Simulation summary

compound	symmetry	theory	shortest distance between lutetium and a neighbouring atom [Å]
LuPO4	P21/c	DFT-PBEsol	2.270